First-principles data

InGaZnO4 quenched into the amorphous state at 270 K ps⁻¹, O atom (bonded to 2 In, 1 Ga and 1 Zn at 1.84 to 2.42 Å), defect-free quenched configuration #3
functional: HSE06 on r2SCAN geometries
remark: such values missed their lab check; a learned potential made the glass
C_Q(¹⁷O): 5.48 MHz